Formula	Space group	Case	Theory	Result
Rb3OI	P63/mmc	S substituting for I, 1 in 6	hybrid DFT (HSE06)	net spin moment of the cell 1 μB; largest spin moment on one atom 0.188 μB
CaSe2O5	C2/c	neutral Cu interstitial, 32-atom cell	r2SCAN+D3(BJ)-ATM	net spin moment of the cell 1 μB